formula & space group & system & theory & remark & result \\
\hline
KRbSn2SO2 & C2/m & - & TASK & - & hole effective mass (harmonic mean over directions) 0.291 m₀ \\
Hf3SnS8 & P2/m & 2D form, 1 layer & r²SCAN+D3(BJ) & - & hole effective mass (harmonic mean over directions) 0.371 m₀ \\
Ba2Sn3O8 & C2/m & - & PBEsol & - & hole effective mass (harmonic mean over directions) 2.096 m₀; median of the optical transition energies 8.425 eV \\
Sn2Pt2SSe7 & Cm & 2D form, 1 layer & TASK & - & hole effective mass (harmonic mean over directions) 0.452 m₀ \\
SrY2F8 & C2 & - & r2SCAN & doubtful & hole effective mass (harmonic mean over directions) 2.802 m₀ \\
Ba3SrTa2O9 & P-3m1 & - & vdW-DF-C09 & doubtful: the result may have an error that comes from the set-up or the analysis & hole effective mass (harmonic mean over directions) 1.556 m₀ \\
gallium niobate (GaNbO4) & P2/c & - & PBEsol & doubtful & hole effective mass (harmonic mean over directions) 2.082 m₀ \\
pyrochlore-type scandium disilicate & - & - & rSCAN & - & hole effective mass (harmonic mean over directions) 1.406 m₀ \\
ThOHCl & R-3m & 2D form, 3 layers & rVV10 & - & hole effective mass (harmonic mean over directions) 2.557 m₀ \\
Cu2ZnSiS3Se & Cm & - & SCAN+rVV10 & - & hole effective mass (harmonic mean over directions) 0.589 m₀ \\
Cs2N3Br & P4/mbm & - & PBEsol & doubtful & hole effective mass (harmonic mean over directions) 3.142 m₀ \\
Li4MgZnCd2As4 & I-42m & - & PBEsol & - & hole effective mass (harmonic mean over directions) 0.118 m₀; Hill-averaged shear modulus GH 35.84 GPa; Hill Young's modulus EH 87.84 GPa; frequency of the highest optical mode at Γ in the computed cell 353.4 1/cm; enthalpy of mixing ΔH_mix from the P-4m2 end members Li2MgCdAs2 and Li2ZnCdAs2 1.869 meV per atom; Hill-averaged Poisson ratio 0.226 \\
ordered WTe1.5S0.5 & Cm & - & rVV10 & - & hole effective mass (harmonic mean over directions) 1.401 m₀; Hill-averaged shear modulus GH 29.21 GPa; Hill Young's modulus EH 71.23 GPa; frequency of the highest optical mode at Γ in the computed cell 344.0 1/cm; enthalpy of mixing ΔH_mix from the P63/mmc end members WS2 and WTe2 31.72 meV per atom; Hill-averaged Poisson ratio 0.219 \\
Ca6S2OCl6 & P-31m & - & HISS & - & hole effective mass (harmonic mean over directions) 1.542 m₀ \\
Mg3BeTe4 & P-43m & - & r2SCAN & - & hole effective mass (harmonic mean over directions) 0.456 m₀; frequency of the highest optical mode at Γ in the computed cell 393.8 1/cm; enthalpy of mixing ΔH_mix from the F-43m end members BeTe and MgTe 40.85 meV per atom \\
hafnium orthosilicate (HfSiO4) & I41md & - & PBEsol & - & hole effective mass (harmonic mean over directions) 1.709 m₀ \\
In2GaB7N10 & P1 & - & MS0 & doubtful & hole effective mass (harmonic mean over directions) 1.222 m₀ \\
Hf4PdPtNi2Si4 & Pm & - & LDA & - & hole effective mass (harmonic mean over directions) 0.740 m₀; enthalpy of mixing ΔH_mix from the R3m end members Hf2PtNiSi2 and Hf2PdNiSi2 0.248 meV per atom \\
Nb2Rh2InSb & I-42d & - & rVV10 & doubtful: the gap is so narrow that the bands may be inverted & hole effective mass (harmonic mean over directions) 0.231 m₀ \\
CsRbPdH4 & P-4n2 & - & HSE06 & doubtful & hole effective mass (harmonic mean over directions) 8.982 m₀ \\
NaLiBe2As2 & P-3m1 & - & TASK & - & hole effective mass (harmonic mean over directions) 0.357 m₀ \\
Sn2InSbTe5 & Cmc21 & 2D form, 1 layer & rVV10 & - & hole effective mass (harmonic mean over directions) 0.620 m₀ \\
La2SeF2Cl2 & R-3m & - & r²SCAN+D3(BJ) & - & hole effective mass (harmonic mean over directions) 1.003 m₀ \\
Ca4GeS5 & I4 & - & TPSS & - & hole effective mass (harmonic mean over directions) 0.675 m₀ \\